Computed values

* Cu (space group #225), adsorbed atomic I on the (111) surface, surface: vicinal (557) (no reconstruction), step: type A (close-packed, square microfacet), terrace width: 12.4 Å, coverage: 1 I per 7.6 Å of step, site: terrace-center hcp, coordination: 3 terrace Cu: GGA-PBEsol (remark: converged only to about 0.04 eV) WF shift vs. the pristine surface -0.14 eV
* W (space group #229), solute Sn on the (110) surface, unreconstructed vicinal (5 4 -1) surface, steps along [1-11], terrace width 11.6 Å, one Sn per 8.2 Å of step length, Sn substituting for a step-edge W atom: GGA-PBEsol (remark: converged only to about 0.04 eV) WF shift vs. the pristine surface -0.02 eV